Calculated properties

Crystal & System & Functional & Remark & log10 θ_mol,eq (fractional, non-reactive) at 250 °C \\
\hline
SiOCH, modeled as methylated amorphous SiO₂ with 2.8 Si-CH₃ and 1.4 OH per nm² & bis(ethylcyclopentadienyl)ruthenium adsorbed on a full inhibitor layer of methanesulfonic acid (bound by MeSO3H + OH* → CH3SO3* + H2O; 0.7 per nm²), 1.45 nm² cell, gas at 10 Pa & transition-state theory on optB88-vdW//r2SCAN+rVV10 & not checked against measurements; one patch of a glass that a learned potential made; the slab may have a lower form; with estimated vibrations & -6.8 \\